When K5Mo4AsO16 (P-1, no. 2) (start: r²SCAN) is calculated with GW (G0W0 from r2SCAN), the calculated VBM–CBM gap is 5.77 eV.

We ran DFT-HSE06 on GaAl2BC3 (P63/mmc, no. 194) and found that its calculated VBM–CBM gap is 2.16 eV.

When Ni3Al2Si (P-3m1, no. 164) is calculated with DFT-r2SCAN, the calculated VBM–CBM gap is 0.00 eV.

When monazite-type LaAsO4 (P21/c) is calculated with DFT-HSE06, the calculated VBM–CBM gap is 6.35 eV.

We ran DFT-HSE06 on AgCu2SbS4 (I-4, no. 82) and found that its calculated VBM–CBM gap is 0.83 eV.

We ran DFT-HSE06 on Ni5Nb4O15 (P-3, no. 147) and found that its calculated VBM–CBM gap is 3.98 eV.

When Ba15GdSc16O40 (Pm, no. 6) is calculated with DFT-HSE06, the calculated VBM–CBM gap is 0.13 eV.

When Mg7Hg7ZnMoSe8S8 (Pm, no. 6) is calculated with DFT-HSE06, the calculated VBM–CBM gap is 0.00 eV.

We ran r2SCAN+U+rVV10 on Na2Li3Fe5O10 (P21/m) and found that its calculated VBM–CBM gap is 2.10 eV.

When K2Li3Ba2Al3As6 (P-4m2, no. 115) is calculated with r2SCAN+rVV10, the calculated VBM–CBM gap is 0.93 eV.

When Ag5AlTe4 (P1, no. 1) is calculated with DFT-HSE06, the calculated VBM–CBM gap is 0.71 eV.

We ran HSEsol on Cu16Hg8ThSi7Te32 (P-42m, no. 111) and found that its calculated VBM–CBM gap is 0.85 eV.